orthorhombic Pt3NiV2 (Cmmm)
functional: r2SCAN
formation energy: -0.50 eV/atom

ScTaFe2 (P4/mmm)
functional: r2SCAN
plasma frequency: 3.39 eV
rms Fermi velocity: 4.65 ×10⁵ m/s
resistivity times mean free path: 21.3 ×10⁻¹⁶ Ω m²
lowest plasma frequency: 2.58 eV
highest plasma frequency: 3.73 eV
resistivity times mean free path along best axis: 17.1 ×10⁻¹⁶ Ω m²

triclinic C30H30N2O16Y2 (P-1)
functional: r²SCAN+rVV10
shear modulus: 9.4 GPa
Young's modulus: 24.7 GPa
Poisson ratio: 0.31
density: 1.82 g/cm³
hydrostatic bulk modulus: 15.4 GPa
universal anisotropy index: 11

orthorhombic NbUKO6 (Pnma)
functional: r2SCAN
field gradient Vzz (K): -1.02 ×10²¹ V/m²
field gradient's asymmetry (K): 0.87
quadrupole coupling size (K): 1.49 MHz
highest NQR line (K): 0.835 MHz
field gradient Vzz (Nb): -2.79 ×10²¹ V/m²
field gradient's asymmetry (Nb): 0.65

Sc5MoN6 (C2/m)
functional: HSE06
computed least direct gap: 0.65 eV

orthorhombic PtNi (Cmmm)
functional: r2SCAN
states at the Fermi level: 1.09 per eV per atom

tetragonal Pt8Ti (I4/mmm)
functional: r2SCAN
wavelength (dip in reflectance): 600 nm
reflectance (dip in reflectance): 64 %

monoclinic NbCaF6 (C2)
functional: r2SCAN
mean field temperature: 1.1 K
Curie Weiss temperature: 1.1 K